formula, case, theory, "bond length r(Pt–O) (reactant 1, reacting bond) [Å]", Mayer bond order in reactant 1 of the Pt–O bond involved in the reaction, Hirshfeld stockholder charge of the first reactant's platinum atom [e], r(H-N) for the reacting bond of reactant 2 [Å], BO_Mayer(H–N) of the reacting bond in reactant 2
the gas-phase protolysis Pt(acac)2 + (CH3)3CNH2 → Pt((CH3)3CNH)(acac) + Hacac, "Hacac: acetylacetone (enol), acac: acetylacetonate", ωB97X-D3(BJ), 1.99, 1.21, 0.34, 1.02, 0.99